First-principles data

r2SCAN run on RhTaAs (space group Pnma) finished: Rh d-band centre (occupied states only) = -3.60 eV